When an O atom (bonded to 3 Ga at 1.79 to 1.92 Å) in amorphous Ga2O3 (sample 5, generated by quenching, no defect introduced) is calculated with DFT (r2SCAN) (remark: such values missed their lab check; a learned potential made the glass), the NQCC C_Q for ¹⁷O is 4.52 MHz and the quadrupole asymmetry parameter η is 0.63.
When an Al_Y-Va_O pair in cubic yttrium oxide (lowest-energy configuration for each charge state) is calculated with hybrid DFT (HSE06) (remark: not checked against measurements), the change in charged-state formation energy at E_F = VBM, q = +2, hydrostatic ΔV/V = -1.5% is -174 meV, the change in charged-state formation energy at E_F = VBM, q = +2, hydrostatic ΔV/V = +1.5% is 157 meV, the E_f(ε) − E_f(0) for charge state q = +2 with E_F at the VBM, biaxial strain ε = -2% in the (001) plane, most favorable orientation is -220 meV, the E_f(ε) − E_f(0) for charge state q = +2 with E_F at the VBM, biaxial strain ε = +2% in the (001) plane, most favorable orientation is 287 meV, the change in defect formation energy at -1% strain under uniaxial stress along [110] for charge state +2, most favorable orientation, Fermi level at the VBM is -88 meV and the change in defect formation energy at +1% strain under uniaxial stress along [110] for charge state +2, most favorable orientation, Fermi level at the VBM is 14 meV.